DFT results

lutetium orthotantalate (LuTaO$_4$) (I4$_1$/a, tetragonal)
functional: HSE06 hybrid DFT
formation energy from the elements: -3.37 eV atom⁻¹

monostrontium ruthenate (SrRuO$_3$) (P6$_3$/mmc, hexagonal)
functional: r2SCAN meta-GGA
formation energy from the elements: -2.04 eV atom⁻¹

Ti$_2$TaGe$_6$ (titanium tantalum germanide) (C222, orthorhombic)
functional: rev-vdW-DF2
remark: doubtful: it includes the strain energy of another functional's geometry
formation energy from the elements: -0.30 eV atom⁻¹

tungsten diarsenide (WAs$_2$) (C2/m, monoclinic)
functional: HSE06 hybrid DFT
remark: doubtful: it includes the strain energy of another functional's geometry
formation energy from the elements: -0.12 eV atom⁻¹

Mn-Fe-Pt-Ni compound Mn$_4$Fe$_2$PtNi$_3$ (P4mm, tetragonal)
functional: DFT (PBEsol)
formation energy from the elements: 0.05 eV atom⁻¹

γ-zirconium monohydride
functional: WC
remark: doubtful: it includes the strain energy of another functional's geometry
formation energy from the elements: -0.49 eV atom⁻¹

Rh-Cu compound RhCu$_5$ (C2/m, monoclinic)
functional: r²SCAN+SOC
remark: doubtful: it includes the strain energy of another functional's geometry
formation energy from the elements: 0.02 eV atom⁻¹

Zn$_2$HgS$_3$ (zinc mercury sulfide) (P1, triclinic)
functional: DFT-LDA
remark: doubtful: it includes the strain energy of another functional's geometry
formation energy from the elements: -0.48 eV atom⁻¹

Hf5Zn (P4/mmm)
functional: HSE06 hybrid DFT
remark: doubtful: it includes the strain energy of another functional's geometry
formation energy from the elements: -0.02 eV atom⁻¹

Ta-Nb-Mo compound Ta$_3$Nb$_3$Mo$_2$ (R$\bar{3}$m, rhombohedral)
functional: r²SCAN+SOC
formation energy from the elements: -0.05 eV atom⁻¹

CdZnFr$_2$SbAs (Cm, monoclinic)
functional: HSE06 hybrid DFT
formation energy from the elements: -0.41 eV atom⁻¹

MoVSe$_4$ (molybdenum vanadium selenide) (Pmma, orthorhombic)
functional: rev-vdW-DF2
remark: doubtful: it includes the strain energy of another functional's geometry
formation energy from the elements: -0.67 eV atom⁻¹